NiP₂O₆ (nickel(II) metaphosphate) [C2/c, monoclinic]; HSE06; computed least direct gap 5.95 eV
Rb₂SmYSe₄ [P2/m, monoclinic]; HSE06 (remark: 4f levels left out); computed least direct gap 2.70 eV